Computed values

fluorinated monoclinic HfO2(001), with 7.6 bridging F per nm², recoil ejection of Hf from the surface, kick 25° from the outward normal at a random open azimuth to the Hf atom, which has 4 Hf-O and 2 Hf-F bonds to the surface and lies 1.13 Å below the highest atom, 1.06 nm² cell at 0 K
functional: r²SCAN molecular dynamics
remark: not checked against measurements; may be off, as the trajectory didn't conserve energy well; a weaker kick sends it skimming sideways, and might free it in the end; from the kinematics of one elastic head-on hit from behind, so not a sputtering threshold
lowest helium ion kinetic energy that can impart the threshold recoil: 347 eV
lowest neon ion kinetic energy that can impart the threshold recoil: 81.5 eV
lowest argon ion kinetic energy that can impart the threshold recoil: 49.8 eV
lowest krypton ion kinetic energy that can impart the threshold recoil: 34.2 eV
lowest xenon ion kinetic energy that can impart the threshold recoil: 30.5 eV
min. e-beam energy for threshold recoil: 1140 keV